[DFT-PBEsol] ZnAg2 (I4/mmm, tetragonal): density of states N(E) averaged over approximately EF ± 0.2 eV = 0.290 states/eV per atom, Fermi-surface average of vF = 11.41 10⁵ m/s
[DFT-r2SCAN] HfZrSiN3 (P3m1): density of states N(E) averaged over approximately EF ± 0.2 eV = 0.328 states/eV per atom
[WC] NaCl-type aluminum antimonide: density of states N(E) averaged over approximately EF ± 0.2 eV = 0.571 states/eV per atom, Fermi-surface average of vF = 8.921 10⁵ m/s
[DFT (LDA)] CoIrMn2 (C2/m, monoclinic) (remark: not the ground state): density of states N(E) averaged over approximately EF ± 0.2 eV = 1.579 states/eV per atom, Fermi-surface average of vF = 2.746 10⁵ m/s, largest single-site spin moment (m_max) = 0.003 μB
[DFT-PBEsol] Ru2LaAs2 (I4/mmm, tetragonal): density of states N(E) averaged over approximately EF ± 0.2 eV = 0.536 states/eV per atom
[LAK] NbZrSrBaO6 (F-43m, cubic): density of states N(E) averaged over approximately EF ± 0.2 eV = 0.246 states/eV per atom
[PW91] AlTiBi2O6 (Fm-3m, cubic) (remark: doubtful): density of states N(E) averaged over approximately EF ± 0.2 eV = 0.319 states/eV per atom
[DFT (LDA)] Hg2Sb2O5 (P-3m1): density of states N(E) averaged over approximately EF ± 0.2 eV = 0.184 states/eV per atom